Computed values

Compound & System & Theory & Remark & Result \\
\hline
amorphous Ga-Zn oxide (Ga:Zn = 2:1) & hydroxyl's O at interstitial H (charge -1; with two electrons trapped on metals) & r²SCAN ΔSCF & a learned potential made the glass; without the cell's charged background, about 0.2 eV higher per unit of positive charge; some sites may ionize in a larger cell; some sites aren't minima in HSE06; most sites include a lasting rearrangement of the glass & O 1s ⟨ΔE_b⟩ over 34 sites (zero at the mean O binding energy of the film without defects) 0.92 eV; O 1s BE shift vs. the defect-free film's O mean (lowest of 34 sites) -0.10 eV; E_b(O 1s, highest of 34 sites) − E_b(O 1s, defect-free film mean) 1.86 eV; mean O 1s core-level binding-energy shift over the 9 sites bonded to 2 Ga (relative to the O mean in the defect-free film) 1.10 eV; O 1s core-level shift (CLS) from the mean O 1s binding energy of the defect-free film, averaged over the 7 sites with 1 Ga and 1 Zn nearest neighbours 0.77 eV; O 1s core-level shift (CLS) from the mean O 1s binding energy of the defect-free film, averaged over the 10 sites with 1 Ga and 2 Zn nearest neighbours 1.13 eV \\
amorphous ternary oxide containing indium and zinc in a mole ratio of 1 to 5 & O atom (neighbours Zn at 1.95 Å (which has 5 O), Zn at 1.99 Å (4 O), Zn at 2.02 Å (4 O), In at 2.08 Å (4 O); 2.54 Å from the defect) at interstitial H (charge -1; as H on metal; nearest metals Zn at 1.7 Å, In at 1.9 Å, In at 2.8 Å, Zn at 2.8 Å and Zn at 2.9 Å) & r²SCAN ΔSCF & not checked against measurements; a learned potential made the glass; usually not the lowest form at this charge; without the cell's charged background, about 0.2 eV higher per unit of positive charge & O 1s binding energy relative to the average for oxygen in the defect-free film -0.32 eV \\
Al2O3/Si(001) stack & O atom (bonded to 1 P at 1.65 Å and 1 Si at 1.67 Å with an angle of 158°; bonded to the added P; 0.1 Å into the Si from the interface) at a Si dangling bond (backed by two Si and one O) with P in place of the Si (charge 0; 0.5 Å into the Si from the interface) in a stack & PBEsol ΔSCF on HSE06 geometries & atoms' shifts narrowly missed their lab check; one small model of the interface & E_B(O 1s, with defect) − E_B(O 1s, same atom without defect) 0.13 eV; ΔE_B^initial(O 1s) vs. the same atom without the defect 0.35 eV; screening part of the defect-induced O 1s core-level shift (same atom, with vs. without the defect) -0.22 eV \\
amorphous ternary oxide containing indium and zinc in a mole ratio of 1 to 2 & O atom (of a hydroxyl; neighbours Zn at 2.07 Å (which has 4 O), In at 2.17 Å (5 O), Zn at 2.21 Å (4 O); H at 0.974 Å; 0.97 Å from the defect) at an O vacancy holding two H (charge +2; as one H on metal and a hydroxyl; the missing O was bonded to 2 In and 2 Zn; nearest metals In at 2.1 Å, Zn at 2.1 Å, Zn at 2.4 Å, In at 2.8 Å and Zn at 3.0 Å) & HSE06 ΔSCF on r²SCAN geometries & a learned potential made the glass; without the cell's charged background, about 0.2 eV higher per unit of positive charge & O 1s binding energy relative to the average for oxygen in the defect-free film 1.86 eV \\